Calculated properties

formula; system; theory; remark; O 1s XPS binding energy shift (initial-state approximation) referenced to the mean of all O sites in the defect-free film [eV]; ΔEB(O 1s, initial state) with respect to the same site in the defect-free cell [eV]
amorphous Ga-Zn oxide (Ga:Zn = 5:1); "O atom (bonded to 3 Ga; 4.00 Å from the defect) at an O vacancy with one H 3.9 Å away (charge +1; as H on metal; the missing O was bonded to 3 Ga; the metals nearest to the vacant site are Ga at 1.8 Å, Ga at 2.1 Å, Ga at 2.4 Å, Ga at 2.9 Å and Ga at 3.2 Å)"; r²SCAN; "not checked against measurements; a learned potential made the glass; without the cell's charged background, about 0.2 eV higher per unit of positive charge; with the core hole its sign may differ"; -0.15; 0.06